r²SCAN run on Hf3TiC2N2 [No. 12], neutral native N interstitial, supercell of 48 atoms finished: maximum host-atom displacement Δr_max = 0.572 angstrom
HISS run on La2WMoC3 [No. 8], (010) surface plane, 3.4 Å thick finished: density of states within about 0.2 eV of the Fermi energy = 0.425 states/eV per atom
PBEsol+SOC run on USeTe [Pnma] finished: calculated electronic band gap = 0.00 eV
r²SCAN run on Ti2IrGe2 [No. 12], Sb dopant on a Ge site (4-fold site), on 1 of 12 sublattice sites finished: density of states within about 0.4 eV of the Fermi energy = 0.590 states/eV per atom
vdW-DF-C09 run on PtPd3Ag2 [No. 11], (100) surface plane, 7.9 Å thick finished: vacuum work function = 5.26 eV
GGA-PBEsol run on Pd3Ni [No. 139] finished: compression modulus = 205 GPa
HSE run on dicalcium cuprate [No. 71] finished: density of states within about 0.4 eV of the Fermi energy = 0.099 states/eV per atom
RS-DDH run on Mg2PdO4 [No. 74], neutral Mg vacancy (4-fold site), supercell of 56 atoms finished: calculated energy separation between the highest filled and lowest empty states = 1.527 eV, net spin magnetic moment per cell = 2 Bohr magnetons, largest on-site spin moment = 0.716 Bohr magnetons
r²SCAN run on VPt3 [Pm-3m], Fe substituting for Pt, 1 in 24 (remark: doubtful: the run may have ended in a false, metastable or unconverged electronic or spin state) finished: density of states within about 0.4 eV of the Fermi energy = 0.847 states/eV per atom, near-EF spin polarization = 53.68 %, net spin magnetic moment per cell = 16 Bohr magnetons, largest on-site spin moment = 3.182 Bohr magnetons
HSEsol run on Ca3MgIn12 [No. 123], neutral In vacancy (site 3 of 5), supercell of 32 atoms finished: density of states within about 0.4 eV of the Fermi energy = 0.414 states/eV per atom
rev-vdW-DF2 run on Ta3Nb2VN3 [No. 8] finished: density of states within about 0.4 eV of the Fermi energy = 0.465 states/eV per atom, mixing enthalpy with respect to Cm TaNbN and Cm TaVN = 8.054 meV per atom
HSE run on Ti2Ag [No. 139], (100) surface plane, 7.3 Å thick finished: density of states within about 0.2 eV of the Fermi energy = 0.675 states/eV per atom
r²SCAN run on Ir7In [Fm-3m], neutral B interstitial, 32-atom cell finished: density of states within about 0.4 eV of the Fermi energy = 0.732 states/eV per atom
HSE run on TaW7 [No. 123] finished: density of states within about 0.4 eV of the Fermi energy = 0.291 states/eV per atom
HSE run on BaMnP [P4/nmm], (100) surface, 7.5 Å film finished: magnetic moment = 0.93 μ_B/atom
HSE run on LaCoC2 [Amm2] finished: density of states within about 0.2 eV of the Fermi energy = 0.093 states/eV per atom
r²SCAN run on La2PtAs [No. 63], (001) surface plane, 8.7 Å thick finished: avg. NN distance rNN = 2.918 angstrom, geometric slab thickness excluding atomic radii = 6.698 angstrom, shortest interatomic distance = 2.892 angstrom
GGA-PBEsol run on Ca2IrPd3Ga4 [No. 21], Cd dopant on a Ga site (site 1 of 3), on 1 of 12 sublattice sites finished: density of states within about 0.4 eV of the Fermi energy = 0.424 states/eV per atom
PET-OMat-S (machine-learned potential) run on Ti2TaSi6 [C222] finished: softest optical mode frequency at q = 0 (negative if unstable) = 115.5 cm^-1
rVV10 run on ordered In0.25Ga0.75Se [No. 44] finished: calculated energy separation between the highest filled and lowest empty states = 0.138 eV
r²SCAN run on K2SCl6 [No. 225], Se dopant on a Cl site, on 1 of 24 sublattice sites finished: cell length a = 9.771 angstrom, ⟨dNN⟩ at the dopant site = 2.263 angstrom, per-atom volume change ΔV/V0 = 1.214 %
HSE run on lead iron tantalate [No. 87], (100) surface plane, 5.6 Å thick (remark: not the ground state) finished: avg. NN distance rNN = 1.954 angstrom, geometric slab thickness excluding atomic radii = 4.322 angstrom, shortest interatomic distance = 1.835 angstrom
HISS run on Ag3CuAl2, (110)-oriented film, thickness ≈ 9 Å, indices referred to the ordered cell, Ir substituted for the outermost Ag finished: vacuum work function = 4.71 eV
LDA+U run on MnAuO3 [No. 11], (100) surface plane, 17.8 Å thick (remark: not the ground state) finished: magnetic moment = 0.71 μ_B/atom